DFT results

Task: estimate the rev-vdW-DF2 result for CoCp(CO)2 adsorbed on Al/Co-terminated CoAl(110) (remark: the program warned about an electronic state).
Answer: shortest bond from adsorbate Co to surface Al 2.45 Å, shortest bond from adsorbate Co to surface Co 2.57 Å, shortest bond from adsorbate C to surface Co 1.83 Å, longest Co-C bond length within the adsorbate 2.17 Å, longest C-C bond length within the adsorbate 1.43 Å and C-O bond length within the adsorbate 1.20 Å